First-principles data

When Se on Br's site in Li2PdBr4 in Cmce is calculated with the study of a defect (r²SCAN+rVV10, against HSE06's band edges), the defect's formation energy in mid-gap, under the growth that favours it is 1.75 eV.

We ran r²SCAN+U on MoO₁₀TiV₂ in P2₁ and found that its calculated band gap once filled with Li is 1.49 eV.

When RaS (radium sulfide) in Cmcm is calculated with DD-r²SCANH with spin-orbit coupling, the calculated band gap is 3.60 eV.

When IrMgSr in P4/nmm is calculated with r²SCAN+rVV10, the calculated band gap is 0.00 eV.

We ran r²SCAN's harmonic phonons on periclase (magnesium oxide) and found that its zero-point shift of the gap at a fixed lattice, with r2SCAN's phonons is -562 meV and its shift of the gap at 300 K at a fixed lattice, with r2SCAN's phonons is -619 meV.

We ran r²SCAN+rVV10 on Hg6Cd11SnSe6S12 in P1 (no spin) and found that its density is 5.98 g/cm³ and its cohesive energy is 2.64 eV/atom.

We ran r²SCAN+rVV10 on PbTe₃W in P-1 and found that its volume is 29.8 Å³/atom.

We ran r2SCAN on Pa3Pt in P42/mcm and found that its formation energy is -0.19 eV/atom.

We ran RPBE on Ni₅Pt₃(221) surface in Cmmm and found that its adsorption energy of H by RPBE is -0.38 eV, its adsorption energy of O by RPBE is 0.41 eV and its adsorption energy of H less that of O by RPBE is -0.80 eV.

We ran r2SCAN on CuRu₈ in P-3m1 and found that its density is 12.04 g/cm³, its energy above competing phases is 37 meV/atom, its cohesive energy is 5.99 eV/atom and its states at Fermi level is 0.77 per eV per atom.

When Mg₅N₈Tc₂ in Pm (compare: mixture) is calculated with RPBE against the same mixture relaxed again, the energy in RPBE above the mixture of its competing phases is 20 meV per atom.

We ran r2SCAN on CoIr₂W in Cmcm and found that its bulk modulus is 317 GPa.

When the (10-10) surface of LaAl3C3 in P63/mmc is calculated with r2SCAN, the ionization potential is 3.55 eV.

We ran r2SCAN on Mo₆Se₇ in P1 and found that its shear modulus is 18 GPa and its Young's modulus is 45 GPa.

When FFeO₄₇Si₂₃ in P1 is calculated with r2SCAN, the volume is 12.8 Å³/atom.

We ran r²SCAN+rVV10 on AgIrK₄Sn₉ in Fmm2 and found that its shear modulus is 5 GPa and its Young's modulus is 14 GPa.

We ran HSE06 on O₃TiTl₂ in Pnma and found that its calculated band gap is 2.82 eV.

When C₅Ca₃Hf₅O₃ in P4/mmm is calculated with r2SCAN, the formation energy is -1.81 eV/atom.

We ran r2SCAN on O₈Sr₆Th in Fm-3m and found that its density is 5.30 g/cm³, its energy above competing phases is 71 meV/atom and its cohesive energy is 5.78 eV/atom.

When GaGe₂LiNi₄Zn₄ in Imma is calculated with RPBE (remark: +1.03 eV and +0.93 eV on other faces), the adsorption energy of O less that of CO by RPBE is 0.80 eV.

When α-ThSi2-type lanthanum disilicide(105) surface is calculated with r2SCAN, the surface energy is 0.75 J/m2.

We ran r2SCAN on GaGeMo in Pnma and found that its volume is 15.9 Å³/atom.

When As₂CsOTi₂ in Pmmn is calculated with r2SCAN (remark: the magnetic order is undecided), the magnetic moment is 0.17 μB/atom.

When Co₅MnPt₄ in C2 is calculated with r2SCAN, the formation energy is -0.19 eV/atom.